Computed values

Calculations on Ti substituting for Ca in Ca2MgAg4Al3 (P-4m2) (25% Ti) with DFT-r2SCAN yield a density of states within about 0.4 eV of the Fermi level of 0.447 states/eV per atom.
With DFT-r2SCAN, we obtain for Sr3LiAu2Sn3 (R32) a density of states within about 0.4 eV of the Fermi level of 0.313 states/eV per atom.
Calculations on B11 TiAu (P4/nmm) with r2SCAN+rVV10 yield a density of states within about 0.4 eV of the Fermi level of 0.518 states/eV per atom.
With DFT-r2SCAN, we obtain for WSe3 (P2_1/m) a density of states within about 0.4 eV of the Fermi level of 0.352 states/eV per atom.
With r2SCAN+SOC, we obtain for Mg3Ru3Ga2B (P31m) a density of states within about 0.4 eV of the Fermi level of 0.500 states/eV per atom.
With DFT-r2SCAN, we obtain for the neutral V_Ir defect (14-fold site) in Sc2Ir5P2 (P4/mmm) (36-atom supercell) a density of states within about 0.4 eV of the Fermi level of 0.337 states/eV per atom.
Calculations on Sc2Ga8Al (P4/mmm) with r2SCAN+SOC yield a density of states within about 0.4 eV of the Fermi level of 0.334 states/eV per atom.
With r2SCAN+rVV10, we obtain for TiWCN (P3) a density of states within about 0.4 eV of the Fermi level of 0.329 states/eV per atom.
With DFT-HSE06, we obtain for Ni3AlAg2Cu9 (Cm) a density of states within about 0.4 eV of the Fermi level of 0.253 states/eV per atom, a spin polarisation near the Fermi level of -9.64 % and a largest spin moment on one atom of 0.809 μB.
Calculations on Bi substituting for Ge (site 1 of 2) in hexagonal Pd2Ge (P-62m) (5.56% Bi) with MVS yield a density of states within about 0.4 eV of the Fermi level of 0.218 states/eV per atom.
With DFT-r2SCAN, we obtain for the Ni_Cu defect in Cu3Ge (P6_3/mmc) (1 of 18 replaced) a density of states within about 0.4 eV of the Fermi level of 0.302 states/eV per atom.
Calculations on NiAu4Ag (P4/mmm) with DFT-r2SCAN yield a density of states within about 0.4 eV of the Fermi level of 0.641 states/eV per atom.
Calculations on the Si_Al defect in AlB2 (P6/mmm) (1 of 8 replaced) with HSEsol yield a density of states within about 0.4 eV of the Fermi level of 0.111 states/eV per atom.
Calculations on the Sb_Si defect (next to 3 Fe, 1 Si and 5 Ti) in FeTi2Si2 (C2/m) (1 of 12 replaced) with DFT-PBEsol (remark: doubtful: the average over energy may be far from the value at the Fermi level itself, and can even change the other way) yield a density of states within about 0.4 eV of the Fermi level of 0.677 states/eV per atom.
Calculations on the Na_Zr defect in ZrTiSn (P4/nmm) (1 of 8 replaced) with r2SCAN+rVV10+SOC yield a density of states within about 0.4 eV of the Fermi level of 0.910 states/eV per atom.
With DFT-r2SCAN, we obtain for Y2Fe2CSn2 (C2/m) a density of states within about 0.4 eV of the Fermi level of 0.553 states/eV per atom.